First-principles data

Task: estimate the MACE-MPA-0 (machine-learned potential) result for Pb$_4$SSe$_2$Te [P4/mmm, no. 123].
Answer: enthalpy of formation -0.5 eV atom⁻¹

Q: What does PET-OMat-S+D3(BJ) (machine-learned potential) give for PbNiTi [F$\bar{4}$3m, no. 216] (at the lattice parameters of TiPtPb)?
A: The polycrystalline longitudinal sound velocity is 3.651 km s⁻¹, the aggregate shear-wave velocity V$_S$ is 2.174 km s⁻¹ and the Debye temperature from elastic constants is 261.9 K.

Q: What does r2SCAN+D3(BJ) give for C$_4$Br$_4$S$_3$ [P$\bar{1}$, no. 2] (remark: doubtful)?
A: The reciprocal of the direction-averaged inverse hole effective mass is 2.951 mₑ.

Task: estimate the MS2 result for W3Mo2 [Fmmm] (+1.5% uniaxial strain along [001]).
Answer: V/N 16 Å^3/atom

Task: estimate the PET-OMat-S (machine-learned potential) result for MgW5Se8 [F-43m].
Answer: K$_0$ 109 GPa

Task: estimate the PET-MAD-S 1.6 (machine-learned potential) result for Ca$_2$I$_3$Br [P$\bar{3}$m1, no. 164].
Answer: enthalpy of formation -1.8 eV atom⁻¹

Q: What does DFT (r2SCAN) give for CsAuBr2 [P4/nmm]?
A: The reciprocal of the direction-averaged inverse hole effective mass is 1.320 mₑ.

Task: estimate the LDA (VWN) result for PtNi2In4 [R-3m].
Answer: density of states within about 0.2 eV of the Fermi energy 0.553 states/eV per atom

Task: estimate the DFT-PBEsol result for GaPd$_3$Ca$_2$ [R$\bar{3}$m, no. 166].
Answer: V/N 18 Å^3/atom

Q: What does rVV10 give for dry ice (CO$_2$) (1 GPa)?
A: The electron effective mass m* is 0.71 mₑ.

Q: What does DFT (r2SCAN) give for HfFe6Ge4Si2 [P6/mmm] (remark: doubtful: this method may have relaxed the cell to another structure than the given one)?
A: The enthalpy of formation is -0.2 eV atom⁻¹.

Q: What does rev-vdW-DF2 give for SiGe$_8$C$_7$ [P3m1, no. 156]?
A: The density of states within about 0.4 eV of the Fermi energy is 0.224 states/eV per atom.